DFT results

an S vacancy near the interface of amorphous HfO2 on monolayer WS2, 1.5 Å into the monolayer WS2 from interface 2, total charge +1, reaction: H in the S vacancy → the vacancy + H on a nearby anion | r²SCAN+rVV10 + transition-state theory with a kT/h prefactor (remark: one path at one site in one model; the products have a lower arrangement; not checked against measurements) | log10 of the zero-point-corrected reverse rate per second (at 125 °C): -15.8 | log10 of the zero-point-corrected reverse rate per second (at 400 °C): -3.9
Si DB backed by three O atoms near the Si₀.₇₅Ge₀.₂₅(110)/SiO₂ interface, Si₀.₇₅Ge₀.₂₅ strained to Si, 4.3 Å into the amorphous SiO2 from interface 2, total charge 0, reaction: Si-Cl + H2O → Si-OH + HCl | HSE06 + transition-state theory with a kT/h prefactor (remark: one path at one site in one model; an end point may not be fully relaxed; not checked against measurements) | log10 of the zero-point-corrected reverse rate per second (at 125 °C): 5.8 | log10 of the zero-point-corrected reverse rate per second (at 400 °C): 9.0